First-principles data

Q: What does PBEsol give for SrRuFeGe2 in I-4m2?
A: The density of states within about 0.4 eV of the Fermi energy is 0.746 states/eV per atom, the spin polarization near EF is -46.77 %, the polycrystalline shear modulus in the Voigt-Reuss-Hill approximation is 49.66 GPa, the VRH-averaged elastic modulus E is 126.0 GPa, the elastic tensor component C11 is 164.8 GPa and the elastic tensor component C12 is 56.15 GPa.